r2SCAN run on Cs2Ga2BiAsO [Cm] finished: mixing enthalpy with respect to C2/m Cs₂Ga₂As₂O and C2/m Cs₂Ga₂Bi₂O = 30.17 meV atom⁻¹